Compound, Case, Theory, Remark, Result
NO(ads) layer on hex-MoSi2(10-11) (Si-term.), simulation cell of 1.07 nm² in the surface plane, RPBE//rev-vdW-DF2, not checked against measurements; the surface itself rearranges, "average chemisorption or physisorption energy per adsorbate at 8.4 per nm², negative if bound -1.09 eV"
an adlayer of cymene on Ru(10-11), "1.59 nm² cell, cymene: p-cymene", RPBE//rev-vdW-DF2, "not checked against measurements; a forced packing, past saturation", "average chemisorption or physisorption energy per adsorbate at 2.5 per nm², negative if bound 1.14 eV"
layer of adsorbed C6H6 on silicon-terminated TiSi2 (111) with the C54 structure (Strukturbericht), simulation cell of 1.36 nm² in the surface plane, r2SCAN+rVV10//rev-vdW-DF2, not checked against measurements, "average chemisorption or physisorption energy per adsorbate at 0.7 per nm², negative if bound -0.49 eV; average chemisorption or physisorption energy per adsorbate at 1.5 per nm², negative if bound -0.51 eV; average chemisorption or physisorption energy per adsorbate at 2.2 per nm², negative if bound -0.52 eV; average chemisorption or physisorption energy per adsorbate at 2.9 per nm², negative if bound -0.54 eV"
"NH3* adlayer on TiSi(210) (Si termination, b < c < a)", simulation cell of 0.97 nm² in the surface plane, RPBE//rev-vdW-DF2, not checked against measurements, "average chemisorption or physisorption energy per adsorbate at 1.0 per nm², negative if bound -0.77 eV; average chemisorption or physisorption energy per adsorbate at 2.1 per nm², negative if bound -0.69 eV; average chemisorption or physisorption energy per adsorbate at 3.1 per nm², negative if bound -0.62 eV; average chemisorption or physisorption energy per adsorbate at 4.1 per nm², negative if bound -0.56 eV; average chemisorption or physisorption energy per adsorbate at 5.1 per nm², negative if bound -0.35 eV; average chemisorption or physisorption energy per adsorbate at 6.2 per nm², negative if bound -0.21 eV"
tungsten (110) surface with adsorbed CH3, simulation cell of 1.14 nm² in the surface plane, RPBE//rev-vdW-DF2, "at best metastable in rev-vdW-DF2; a forced packing, past saturation", "average chemisorption or physisorption energy per adsorbate at 14.1 per nm², negative if bound -0.54 eV"
adsorbate layer of NO on CoSi2(111) with Si termination, simulation cell of 1.12 nm² in the surface plane, rev-vdW-DF2, not checked against measurements; the surface itself rearranges; at best metastable in rev-vdW-DF2, "average chemisorption or physisorption energy per adsorbate at 8.1 per nm², negative if bound -2.06 eV"
adsorbed NH3 layer on N-terminated ε-phase TaN(10-11), simulation cell of 1.12 nm² in the surface plane, r2SCAN+rVV10//rev-vdW-DF2, not checked against measurements, "average chemisorption or physisorption energy per adsorbate at 0.9 per nm², negative if bound -1.84 eV; average chemisorption or physisorption energy per adsorbate at 3.6 per nm², negative if bound -1.66 eV; average chemisorption or physisorption energy per adsorbate at 4.5 per nm², negative if bound -1.38 eV; average chemisorption or physisorption energy per adsorbate at 5.4 per nm², negative if bound -1.19 eV"
an adlayer of CH3 on Ir(111), 1.03 nm² cell, r2SCAN+rVV10//rev-vdW-DF2, "the surface itself rearranges; a forced packing, past saturation", "average chemisorption or physisorption energy per adsorbate at 12.6 per nm², negative if bound -1.23 eV"
nickel (111) surface with adsorbed NO, simulation cell of 0.85 nm² in the surface plane, rev-vdW-DF2, "not checked against measurements; a forced packing, past saturation", "average chemisorption or physisorption energy per adsorbate at 16.5 per nm², negative if bound -1.82 eV"
molybdenum (110) surface with adsorbed AlCl, simulation cell of 1.12 nm² in the surface plane, r2SCAN+rVV10//rev-vdW-DF2, not checked against measurements, "average chemisorption or physisorption energy per adsorbate at 0.9 per nm², negative if bound -3.19 eV; average chemisorption or physisorption energy per adsorbate at 7.1 per nm², negative if bound -3.52 eV; average chemisorption or physisorption energy per adsorbate at 8.9 per nm², negative if bound -3.52 eV; average chemisorption or physisorption energy per adsorbate at 10.7 per nm², negative if bound -3.41 eV; average chemisorption or physisorption energy per adsorbate at 11.6 per nm², negative if bound -3.17 eV; average chemisorption or physisorption energy per adsorbate at 12.5 per nm², negative if bound -2.96 eV"
"cyclohexa-1,3-diene on the Rh(111) surface", "1.01 nm² cell, chd: 1,3-cyclohexadiene", RPBE//rev-vdW-DF2, "not checked against measurements; at best metastable in rev-vdW-DF2; a forced packing, past saturation", "average chemisorption or physisorption energy per adsorbate at 5.0 per nm², negative if bound 1.78 eV"
"C6H6/t-WSi2(112), Si-terminated surface", simulation cell of 1.24 nm² in the surface plane, RPBE//rev-vdW-DF2, not checked against measurements, "average chemisorption or physisorption energy per adsorbate at 0.8 per nm², negative if bound 0.12 eV; average chemisorption or physisorption energy per adsorbate at 1.6 per nm², negative if bound 0.28 eV"
C6H6 adlayer on the Al-terminated γ-TiAl(110) surface, simulation cell of 1.83 nm² in the surface plane, optB88-vdW//rev-vdW-DF2, not checked against measurements, "average chemisorption or physisorption energy per adsorbate at 0.5 per nm², negative if bound -0.56 eV; average chemisorption or physisorption energy per adsorbate at 1.1 per nm², negative if bound -0.58 eV; average chemisorption or physisorption energy per adsorbate at 1.6 per nm², negative if bound -0.59 eV; average chemisorption or physisorption energy per adsorbate at 2.2 per nm², negative if bound -0.61 eV; average chemisorption or physisorption energy per adsorbate at 2.7 per nm², negative if bound -0.59 eV"
adlayer of cod on Al/Ir-terminated IrAl(110), "1.79 nm² cell, cod: 1,5-cyclooctadiene", r2SCAN+rVV10//rev-vdW-DF2, "not checked against measurements; a forced packing, past saturation", "average chemisorption or physisorption energy per adsorbate at 3.9 per nm², negative if bound -0.92 eV; average chemisorption or physisorption energy per adsorbate at 4.5 per nm², negative if bound 0.09 eV"
CO* on Al-terminated θ-CuAl2(001), simulation cell of 1.46 nm² in the surface plane, optB88-vdW//rev-vdW-DF2, not checked against measurements; the surface itself rearranges; at best metastable in rev-vdW-DF2, "average chemisorption or physisorption energy per adsorbate at 11.6 per nm², negative if bound -0.96 eV"
an adlayer of CH3 on Pt(111), 1.29 nm² cell, r2SCAN+rVV10//rev-vdW-DF2, "at best metastable in rev-vdW-DF2; a forced packing, past saturation", "average chemisorption or physisorption energy per adsorbate at 11.7 per nm², negative if bound -1.43 eV"
adlayer of iPr-dad on Al/Co-terminated CoAl(110), "1.6 nm² cell, iPr-dad: 1,4-diisopropyl-1,4-diazabutadiene", RPBE//rev-vdW-DF2, "not checked against measurements; a forced packing, past saturation", "average chemisorption or physisorption energy per adsorbate at 2.5 per nm², negative if bound 1.35 eV"
PF3 on CsCl-type RuSi(110) with mixed Ru/Si termination, simulation cell of 0.97 nm² in the surface plane, optB88-vdW//rev-vdW-DF2, not checked against measurements, "average chemisorption or physisorption energy per adsorbate at 1.0 per nm², negative if bound -1.53 eV; average chemisorption or physisorption energy per adsorbate at 2.1 per nm², negative if bound -1.54 eV; average chemisorption or physisorption energy per adsorbate at 3.1 per nm², negative if bound -1.53 eV; average chemisorption or physisorption energy per adsorbate at 4.1 per nm², negative if bound -1.51 eV; average chemisorption or physisorption energy per adsorbate at 5.1 per nm², negative if bound -1.25 eV; average chemisorption or physisorption energy per adsorbate at 6.2 per nm², negative if bound -0.92 eV"
adsorbate layer of NH3 on NbSi2(10-12) with Si termination, simulation cell of 1.53 nm² in the surface plane, rev-vdW-DF2, not checked against measurements; the surface itself rearranges; at best metastable in rev-vdW-DF2, "average chemisorption or physisorption energy per adsorbate at 4.6 per nm², negative if bound -0.52 eV"
adsorbate layer of CH3 on RuAl(100) with Al termination, simulation cell of 1.07 nm² in the surface plane, r2SCAN+rVV10//rev-vdW-DF2, not checked against measurements, "average chemisorption or physisorption energy per adsorbate at 9.3 per nm², negative if bound -1.78 eV; average chemisorption or physisorption energy per adsorbate at 10.2 per nm², negative if bound -1.62 eV; average chemisorption or physisorption energy per adsorbate at 11.2 per nm², negative if bound -1.46 eV"
adsorbate layer of NO on Al3Ta(110) with Al termination, simulation cell of 1.4 nm² in the surface plane, RPBE//rev-vdW-DF2, not checked against measurements; the surface itself rearranges; at best metastable in rev-vdW-DF2; lies above a mixture of thinner and denser layers in rev-vdW-DF2, "average chemisorption or physisorption energy per adsorbate at 4.3 per nm², negative if bound -1.61 eV"
an adlayer of PF3 on Ni/Si-terminated NiSi(010) (axes b < a < c), 1.16 nm² cell, RPBE//rev-vdW-DF2, not checked against measurements, "average chemisorption or physisorption energy per adsorbate at 0.9 per nm², negative if bound -0.49 eV; average chemisorption or physisorption energy per adsorbate at 1.7 per nm², negative if bound -0.49 eV; average chemisorption or physisorption energy per adsorbate at 2.6 per nm², negative if bound -0.48 eV; average chemisorption or physisorption energy per adsorbate at 3.5 per nm², negative if bound -0.37 eV; average chemisorption or physisorption energy per adsorbate at 6.1 per nm², negative if bound 0.12 eV"
an adlayer of CH3 on Ni-terminated δ-Ni2Si(100) (axes b < a < c), 1.05 nm² cell, r2SCAN+rVV10//rev-vdW-DF2, "not checked against measurements; the surface itself rearranges; at best metastable in rev-vdW-DF2; may be far too high, as forms that rebuild the surface were set aside", "average chemisorption or physisorption energy per adsorbate at 12.4 per nm², negative if bound -1.19 eV"
adlayer of vtms on Cu(111), "0.9 nm² cell, vtms: vinyltrimethylsilane, SiC5H12", RPBE//rev-vdW-DF2, not checked against measurements; at best metastable in rev-vdW-DF2, "average chemisorption or physisorption energy per adsorbate at 3.3 per nm², negative if bound 1.34 eV"
CH3 adsorbate layer on the Si termination of ZrSi2(021) (axis convention c < a < b), simulation cell of 0.92 nm² in the surface plane, r2SCAN+rVV10//rev-vdW-DF2, "not checked against measurements; the surface itself rearranges; at best metastable in rev-vdW-DF2; may be far too high, as forms that rebuild the surface were set aside", "average chemisorption or physisorption energy per adsorbate at 12.0 per nm², negative if bound -1.65 eV"
adlayer of tmeda on Al/Ni-terminated NiAl(110), "1.64 nm² cell, tmeda: tetramethylethylenediamine", r2SCAN+rVV10//rev-vdW-DF2, not checked against measurements, "average chemisorption or physisorption energy per adsorbate at 0.6 per nm², negative if bound -1.65 eV; average chemisorption or physisorption energy per adsorbate at 1.2 per nm², negative if bound -1.48 eV; average chemisorption or physisorption energy per adsorbate at 1.8 per nm², negative if bound -1.19 eV; average chemisorption or physisorption energy per adsorbate at 2.4 per nm², negative if bound -1.07 eV"
layer of CH3 adsorbed on the (001) face of beta-Mo2N terminated by both molybdenum and nitrogen, simulation cell of 1.08 nm² in the surface plane, r2SCAN+rVV10//rev-vdW-DF2, not checked against measurements, "average chemisorption or physisorption energy per adsorbate at 0.9 per nm², negative if bound -2.20 eV; average chemisorption or physisorption energy per adsorbate at 2.8 per nm², negative if bound -2.26 eV; average chemisorption or physisorption energy per adsorbate at 4.6 per nm², negative if bound -2.23 eV; average chemisorption or physisorption energy per adsorbate at 5.6 per nm², negative if bound -2.24 eV; average chemisorption or physisorption energy per adsorbate at 7.4 per nm², negative if bound -2.22 eV; average chemisorption or physisorption energy per adsorbate at 8.3 per nm², negative if bound -2.16 eV"